Simulation summary

tetragonal CaZrV$_2$O$_8$ (space group I-4m2, tetragonal), (100) surface plane, 10.5 Å film
functional: SG4
theoretical band gap: 2.56 eV

hexagonal Li$_2$ZnSi (space group P6$_3$/mmc, hexagonal), (0001) surface plane, 8.1 Å film
functional: HSE06
remark: doubtful: it includes the strain energy of another functional's geometry
surface energy: 0.42 J/m²

trigonal Mn$_2$ZnO$_6$ (space group P-31m, trigonal)
functional: PET-OMat-S (machine-learned potential)
bulk modulus: 133 GPa

monoclinic Sc$_3$AsTe$_2$ (space group C2/c, monoclinic), (010) surface plane, 12.0 Å film
functional: PET-OMAD-S (machine-learned potential)
surface energy: 1.21 J/m²

monoclinic Ca$_3$Mg$_2$Al$_7$ (space group C2/m, monoclinic), (100) surface plane, 9.2 Å film
functional: HSE06
remark: doubtful
density of states within about 0.2 eV of the Fermi level: 0.362 states/eV per atom

trigonal TaNbC$_2$ (space group P31m, trigonal), neutral niobium-on-tantalum antisite defect (3-fold site), 36-atom cell
functional: r²SCAN
mean outward shift of the defect site's first shell of neighbours: 0.018 Å
largest shift of a host atom: 0.019 Å

orthorhombic MgHgSe$_2$ (space group Pna2$_1$, orthorhombic), (100) surface plane, 7.4 Å film
functional: HSE06
surface energy: 0.26 J/m²

monoclinic TaTiSi$_3$C$_5$ (space group Cm, monoclinic)
functional: r²SCAN
density: 5.324 g/cm³
mean distance to the nearest neighbour: 1.919 Å
lattice constant a: 10.49 Å
lattice constant b: 3.183 Å
lattice constant c: 7.994 Å
β of the conventional cell: 119.3 °

tetragonal TiTa$_2$Ge$_2$ (space group P4/mbm, tetragonal)
functional: PBEsol
elastic constant C33: 301.7 GPa
elastic constant C44: 136.7 GPa
Poisson's ratio (Hill average): 0.256
longitudinal speed of sound in a polycrystal: 5.404 km/s
transverse speed of sound in a polycrystal: 3.096 km/s
elastic Debye temperature: 406.5 K

monoclinic BaIn$_3$Bi$_2$ (space group C2/m, monoclinic), (110) surface plane, 10.6 Å film
functional: HSE06
remark: doubtful: it includes the strain energy of another functional's geometry
surface energy: 0.34 J/m²

rhombohedral TeSe$_2$ (space group R-3m, rhombohedral), nanosheet, 2 layers
functional: PBEsol+D3(BJ)
ionization energy: 5.59 eV

hexagonal MgCo$_6$P$_4$ (space group P-6m2, hexagonal), chlorine substitutional on phosphorus (9-fold site), 1 in 12
functional: HSE06
substitution energy: 5.33 eV

SrAgBi (space group P63mc), (11-20) surface, 9.8 Å film
functional: HSE06
theoretical band gap: 0.40 eV

Ti2Ga (space group Cmcm), Mo substituting for Ti (next to 4 Ga and 8 Ti), 1 in 24
functional: PBEsol
density of states within about 0.4 eV of the Fermi level: 1.014 states/eV per atom

tetragonal YZnGa$_2$ (space group P4/mmm, tetragonal), neutral yttrium interstitial, 32-atom cell
functional: r²SCAN
density of states within about 0.4 eV of the Fermi level: 0.413 states/eV per atom

LaPdCd (space group P-62m), (10-10) surface, 19.8 Å film
functional: r²SCAN
surface energy: 1.12 J/m²

cubic TaMn (space group Pm-3m, cubic), (110) surface plane, 8.6 Å film
functional: r²SCAN
magnetic moment: 0.49 μB per atom

trigonal Ti$_{10}$Sn$_7$ (space group P-31m, trigonal)
functional: HSE06
theoretical band gap: 0.00 eV

rhombohedral Ba$_4$N$_2$HBr (space group R-3m, rhombohedral), neutral barium vacancy (3-fold site), 32-atom cell, from the pure elements
functional: HSE06
formation energy: 3.76 eV

A15 V3Ge (space group Pm-3n), Ca substituting for V, 1 in 24
functional: PET-MAD-S 1.6 (machine-learned potential)
substitution energy: 3.23 eV

orthorhombic MgZn$_2$Te$_3$ (space group Cmc2$_1$, orthorhombic), (010) surface plane, 11.4 Å film
functional: r²SCAN+SOC
remark: doubtful: it includes the strain energy of another functional's geometry
surface energy: 0.36 J/m²

rhombohedral MgCN$_2$ (space group R-3m, rhombohedral), (11-20) surface plane, 8.2 Å film
functional: r²SCAN
electron affinity: 1.52 eV

Pd2AgSn (space group P4/mmm), neutral Ag interstitial, 32-atom cell, from the pure elements
functional: PET-MAD-S 1.6 (machine-learned potential)
remark: doubtful: a label or description may not fit the structure that was computed
formation energy: 3.06 eV

rhombohedral Mg$_2$Cd$_3$S$_5$ (space group R-3m, rhombohedral)
functional: SevenNet-l3i5 (machine-learned potential)
volume: 19.8 Å³ per atom

rhombohedral LuBiO$_3$ (space group R3c, rhombohedral), (11-20) surface plane, 8.8 Å film
functional: HSE06
theoretical band gap: 3.56 eV

NbIr (space group P4/mmm), Li substituting for Nb, 1 in 16
functional: r²SCAN
lattice constant a: 2.869 Å
lattice constant c: 3.820 Å
mean distance from the doped site to its 12 nearest neighbours: 2.760 Å
change in volume per atom: -0.773 %

tetragonal NaTaN$_2$ (space group I-42d, tetragonal), (110) surface plane, 3.8 Å film
functional: TASK
ionization energy: 3.66 eV

monoclinic Fe$_2$Pt$_2$PdNi (space group Cm, monoclinic), (010) surface plane, 7.6 Å film
functional: HSE06
density of states within about 0.2 eV of the Fermi level: 0.281 states/eV per atom
spin polarisation near the Fermi level: -26.55 %
largest spin moment on one atom: 3.604 μB

trigonal La$_3$CoAl$_3$Sn$_2$ (space group P31m, trigonal), neutral tin-on-aluminum antisite defect, 27-atom cell
functional: r²SCAN
density of states within about 0.4 eV of the Fermi level: 0.450 states/eV per atom
spin polarisation near the Fermi level: 12.49 %
net spin moment of the cell: 2.576 μB
largest spin moment on one atom: 1.183 μB

BiSbTe$_3$, nanosheet
functional: PBEsol
electron affinity: 4.38 eV

MgRh$_2$Zn$_2$, slab model of the (100) surface, about 14 Å thick (on the ordered crystal's own axes), with In for the outermost Zn
functional: HSE06
theoretical band gap: 0.00 eV

half-Heusler HfIrAs
functional: PBEsol
shear modulus (Hill average): 63.66 GPa
Young's modulus (Hill average): 170.7 GPa
elastic constant C11: 246.9 GPa
elastic constant C12: 144.6 GPa
elastic constant C44: 73.69 GPa
Poisson's ratio (Hill average): 0.341